Simulation summary

orthorhombic Au-Al compound Au$_{2}$Al (space group Cmc2$_{1}$) / hybrid DFT (HSE06) (remark: doubtful: it includes the strain energy of another functional's geometry) / ΔH$_{f}$ -0.32 eV per atom [experiment: Au2Al (γ): formation enthalpy = -104.7 kJ/mol]
monoclinic Al$_{3}$AsP$_{2}$ (space group Cc) / DFT (PBEsol) / direction-averaged optical dielectric constant 8.726 / static refractive index n(0) averaged over directions 2.954
cubic Mg-Bi compound Mg$_{4}$Bi$_{3}$ (space group I$\bar{4}$3d), neutral $\mathrm{Bi_{i}}$, 28-site supercell / r2SCAN+SOC / DOS near E$_{F}$ (about ±0.4 eV) 0.274 states/eV per atom
monoclinic AlGaBP$_{3}$ (space group Cm), neutral $\mathrm{v_{Ga}}$ (site 2 of 2), 36-site supercell / DFT (r2SCAN) / average displacement of first-nearest-neighbor atoms away from the defect site -0.106 Å / maximum displacement of a host atom from its unrelaxed position 0.241 Å
tetragonal Mn-Ni-Cu compound MnNiCu$_{2}$ (space group I$\bar{4}$m2), (100) facet, thickness t = 5.4 Å / DFT (r2SCAN) (remark: doubtful) / DOS near E$_{F}$ (about ±0.2 eV) 0.475 states/eV per atom / spin polarisation of the electronic states near the Fermi level -15.39 %
wurtzite gallium nitride (space group P6$_{3}$mc), $\mathrm{Be_{Ga}}$, 1 in every 18 substituted / hybrid DFT (HSE06) / calculated largest spacing between adjacent energy levels near the Fermi level 3.306 eV / calculated energy gap between occupied and unoccupied states 0.000 eV [experiment: undoped GaN (2H, P63mc): band gap = 3.44 eV (direct)]
rhombohedral InCdAsS (space group R3m) / hybrid DFT (HSE06) / calculated largest spacing between adjacent energy levels near the Fermi level 0.856 eV / calculated energy gap between occupied and unoccupied states 0.856 eV
SrAu3 (space group R-3m) / DFT (PBEsol) / elastic stiffness coefficient c$_{13}$ 29.25 GPa / elastic stiffness coefficient c$_{33}$ 67.33 GPa / elastic stiffness coefficient c$_{44}$ 17.60 GPa / Hill-averaged Poisson ratio 0.343 / longitudinal acoustic velocity (polycrystalline average) 2.736 km/s / v$_{t}$ (polycrystal) 1.338 km/s
tetragonal SrMg$_{6}$Ge$_{2}$ (strontium magnesium germanide) (space group P4/mmm), $\mathrm{Ga_{Ge}}$, 1 in every 8 substituted / DFT (PBEsol) / DOS near E$_{F}$ (about ±0.4 eV) 0.354 states/eV per atom
monoclinic WAlO$_{4}$ (tungsten aluminum oxide) (space group C2/m), $\mathrm{Zn_{Al}}$, with 25% zinc / DFT (r2SCAN) / cell parameter a 9.167 Å / unit-cell edge length b 5.802 Å / c 4.583 Å / average distance from the dopant site to its 6 nearest neighbors 2.028 Å / relative change in mean atomic volume 2.545 %
tetragonal La$_{8}$Ge$_{5}$As (space group I$\bar{4}$), neutral $\mathrm{As_{Ge}}$ (site 1 of 2), pure-element reservoirs, 28-atom supercell / DFT (PBEsol) / formation enthalpy -1.22 eV
Mg3Pb4Se7 (space group C2/m) / DFT (r2SCAN) / orientationally averaged effective hole mass (harmonic average) 0.350 m₀
monoclinic ZrTi$_{5}$C$_{6}$ (zirconium titanium carbide) (space group C2/m), (010) facet, thickness t = 9.3 Å / DFT (PBEsol) / calculated E$_{g}$ 0.00 eV
monoclinic Ba$_{4}$Ag$_{2}$O (barium silver oxide) (space group P2$_{1}$/m), (010) facet, thickness t = 11.7 Å / DFT (PBEsol) / DOS near E$_{F}$ (about ±0.2 eV) 0.734 states/eV per atom
IrRh (space group Pmmn) / hybrid DFT (HSE06) (remark: doubtful: it includes the strain energy of another functional's geometry) / ΔH$_{f}$ -0.02 eV per atom
orthorhombic KLaTi$_{2}$O$_{6}$ (potassium lanthanum titanium oxide) (space group Imm2), neutral $\mathrm{La_{K}}$, pure-element reservoirs, 40-atom supercell / r2SCAN+rVV10 (remark: doubtful) / formation enthalpy -3.62 eV
tetragonal Mn$_{5}$Si (manganese silicide) (space group P4/mmm) / DFT (PBEsol) / bulk modulus K 268 GPa
cubic Mg-Fe compound MgFe$_{2}$ (space group Fd$\bar{3}$m), neutral $\mathrm{v_{Fe}}$, supercell of 24 atoms, under magnesium-rich conditions / SevenNet-l3i5 (machine-learned potential) / formation enthalpy 0.84 eV
TaRhP (space group Pnma) / r2SCAN+SOC / DOS near E$_{F}$ (about ±0.4 eV) 0.543 states/eV per atom
monoclinic Mo-Al compound MoAl$_{4}$ (space group Cm), $\mathrm{Mg_{Mo}}$ (10-fold site), 1 in every 6 substituted / DFT (r2SCAN) / DOS near E$_{F}$ (about ±0.4 eV) 0.282 states/eV per atom
Cu7Sn (space group Fm-3m), neutral Cu vacancy (next to 10 Cu and 2 Sn), 32-atom cell / N12 / DOS near E$_{F}$ (about ±0.4 eV) 0.286 states/eV per atom
tetragonal La$_{2}$Rh$_{4}$AgSb$_{3}$ (lanthanum rhodium silver antimonide) (space group P$\bar{4}$m2), neutral $\mathrm{v_{La}}$, 30-site supercell / HISS / DOS near E$_{F}$ (about ±0.4 eV) 0.424 states/eV per atom
monoclinic Fe-Co compound Fe$_{5}$Co (space group P2/m) / r2SCAN+rVV10 / net magnetic moment μ 2.47 μB per atom
CaTlBr3 (space group P21/m), sheet, 1 layer / hybrid DFT (HSE06) / electron affinity χ 2.28 eV
hexagonal Mn-Co compound Mn$_{3}$Co (space group P6$_{3}$/mmc), (0001) facet, thickness t = 7.8 Å / DFT (r2SCAN) / WF 5.05 eV
zinc aluminate spinel (space group Fd$\bar{3}$m), $\mathrm{Ga_{Al}}$, 1 in every 16 substituted / DFT (r2SCAN) / cell parameter a 8.095 Å / average distance from the dopant site to its 6 nearest neighbors 1.978 Å / relative change in mean atomic volume 0.589 %
SrAuAg (space group Pnma), (110) surface, 4.0 Å film / DFT (r2SCAN) / mean nearest-neighbor separation 2.908 Å / height difference between the highest and lowest nuclei in the film 2.803 Å / minimum interatomic distance 2.787 Å
triclinic SrGe$_{2}$O$_{5}$ (space group P$\bar{1}$) / DFT-LDA / electron band mass 0.33 m₀
TmFe4Cu3O12 (space group Im-3), neutral H interstitial, 40-atom cell / DFT (PBEsol) / maximum displacement of a host atom from its unrelaxed position 0.159 Å
rhombohedral Ti-Mo compound Ti$_{2}$Mo$_{3}$ (space group R$\bar{3}$m) / rVV10 / DOS near E$_{F}$ (about ±0.2 eV) 0.993 states/eV per atom
monoclinic TlCu$_{2}$TaS$_{4}$ (thallium copper tantalum sulfide) (space group Pm) / DFT (r2SCAN) / cell parameter a 5.520 Å / unit-cell edge length b 7.416 Å / c 9.597 Å
ramsdellite titanium dioxide / r2SCAN+rVV10 / calculated largest spacing between adjacent energy levels near the Fermi level 2.966 eV / calculated energy gap between occupied and unoccupied states 2.966 eV [experiment: TiO2 (phase not stated): band gap = 3.05 eV (above 800 K)]